r2SCAN meta-GGA run on LiMgHgGa intermetallic (F-43m) finished: ρ = 6.84 g/cm3, atomisation energy per atom = 1.88 eV atom⁻¹, DOS at the Fermi level = 0.30 per eV per atom
r2SCAN meta-GGA run on B2 Be1 O6 Th1 (P21/c), NSP calculation finished: calculated lowest direct bandgap = 4.65 eV
r2SCAN+rVV10 run on Tl3SeI (R-3) finished: magnetization M = 0.00 μB per atom
r2SCAN+rVV10 run on CsICl2 (cesium dichloroiodide) (R-3m) finished: mean refractive index change per unit pressure = 49.14 10⁻³ per GPa, maximum stress-optic constant C = 33.3 per TPa, max. AOFM for longitudinal acoustic waves = 71.18 10⁻¹⁵ s³/kg, largest Brillouin scattering figure of merit n⁷p²/ρv = 925.5 10⁻⁹ m² s/kg